DFT results

MACE-MPA-0 (machine-learned potential) run on Cd2HgSe3 (space group Cc, no. 9), -1.5% equibiaxial strain in (001) finished: elastic strain energy = 3.011 meV atom⁻¹, mean in-plane normal stress in the tension-positive convention = -1.064 GPa
PET-OMat-S (machine-learned potential) run on La4O (space group Pm-3m), -0.8% biaxial strain in the (110) plane finished: elastic strain energy = 0.997 meV atom⁻¹, mean in-plane normal stress in the tension-positive convention = -0.707 GPa
r2SCAN run on Zn4S2SeTe (space group Pm), +1.6% uniaxial strain along [100], other dimensions held finished: elastic strain energy = 2.296 meV atom⁻¹, axial stress under uniaxial loading (tensile positive) = 2.020 GPa
EAM (force field) run on Fe2Co (space group P-3m1), -3% biaxial strain in the (0001) plane finished: elastic strain energy = 27.00 meV atom⁻¹, mean in-plane normal stress in the tension-positive convention = -13.07 GPa
LAK run on GeSi3 (space group P3m1), -2.4% biaxial strain in the (0001) plane finished: elastic strain energy = 18.52 meV atom⁻¹, mean in-plane normal stress in the tension-positive convention = -6.055 GPa
MACE-MPA-0 (machine-learned potential) run on VMoF6 (space group R-3, no. 148), +1.5% uniaxial deformation along [11-20] finished: elastic strain energy = 0.434 meV atom⁻¹, axial stress under uniaxial loading (tensile positive) = 0.645 GPa
PBEsol run on In5NP3As (space group Imm2), -3% uniaxial strain along [100], other dimensions held finished: elastic strain energy = 8.613 meV atom⁻¹, axial stress under uniaxial loading (tensile positive) = -4.008 GPa
r2SCAN+D3(BJ) run on ZrSSe (space group P21/m, no. 11), -1.5% equibiaxial strain in (100) finished: elastic strain energy = 5.296 meV atom⁻¹, mean in-plane normal stress in the tension-positive convention = -2.386 GPa
LDA run on LiF, -0.8% equibiaxial strain in (110) finished: elastic strain energy = 0.873 meV atom⁻¹, mean in-plane normal stress in the tension-positive convention = -1.540 GPa
PBEsol run on Si6CSn2Ge3 (space group C2, no. 5), (001) plane strained biaxially by +1.6%, remaining dimensions unchanged finished: elastic strain energy = 6.258 meV atom⁻¹, mean in-plane normal stress in the tension-positive convention = 2.965 GPa
MEAM (force field) run on 6H-SiC, +0.8% equibiaxial strain in (0001) finished: elastic strain energy = 2.366 meV atom⁻¹, mean in-plane normal stress in the tension-positive convention = 4.535 GPa
BLYP run on CaZnGa2Al (space group I-4m2, no. 119), +3% equibiaxial strain in (001) (remark: doubtful) finished: elastic strain energy = 10.38 meV atom⁻¹
PBEsol run on ScInS2 (space group P63/mmc), -1.5% biaxial strain in the (0001) plane finished: elastic strain energy = 3.574 meV atom⁻¹, mean in-plane normal stress in the tension-positive convention = -1.748 GPa
optB88-vdW run on Cu2O (space group Pn-3m), +2.25% uniaxial strain along [111], other dimensions held finished: elastic strain energy = 2.034 meV atom⁻¹, axial stress under uniaxial loading (tensile positive) = 2.514 GPa
rSCAN run on wurtzite CdS, [1-100] axis strained by +1.5%, remaining dimensions unchanged finished: elastic strain energy = 1.445 meV atom⁻¹, axial stress under uniaxial loading (tensile positive) = 1.262 GPa
MACE-MPA-0 (machine-learned potential) run on Cs2Cd2SnTe4 (space group C2/m, no. 12), [100] axis strained by -3%, remaining dimensions unchanged finished: elastic strain energy = 3.898 meV atom⁻¹, axial stress under uniaxial loading (tensile positive) = -1.079 GPa